Computed values

a mean-field microkinetic model on rev-vdW-DF2 (worse than guessing on published processes) gives thermal ALD of IrSi on Si-terminated IrSi(011) (axes b < a < c) from Ir(acac)3, then SiHCl3, then H2 (doses: 10 Pa for 2 s then 100 Pa for 10 s then 100 Pa for 10 s, with 5 s purges, acac: acetylacetonate) (remark: this model missed its lab check; growth from the precursor alone may be false; the model has no sink for the precursor's carbon, so any that stays limits growth; some by-products' volatility is assumed; by-products leave only because the model's crowding weakens their binding; unlimited, CVD-like growth from an endless supply of gas, off the film's composition, with solid SiO2 favoured) a net growth per cycle of iridium at a deposition temperature of 400 °C of 60 atoms/nm² and a net growth per cycle of silicon at a deposition temperature of 400 °C of 2.3 atoms/nm². a mean-field microkinetic model on optB88-vdW//rev-vdW-DF2 (worse than guessing on published processes) predicts that the Ir(EtCp)(COD)/O2/H2 thermal ALD process for Ir on Ir(111) (doses: 10 Pa for 2 s then 100 Pa for 10 s then 100 Pa for 10 s, with 5 s purges, cod: 1,5-cyclooctadiene) (remark: this model missed its lab check; the model has no sink for the precursor's carbon, so any that stays limits growth; no growth of Ir, with solid C favoured; that may be false, as this functional puts deposition too far uphill; not yet steady) has a net growth per cycle of iridium at a deposition temperature of 100 °C of 0.00 atoms/nm².